Computed values

- Rb3RhO4 (space group I4/mmm, #139), [100] axis strained uniaxially by -3%: DFT (r2SCAN) V/N 19.4 Å³/atom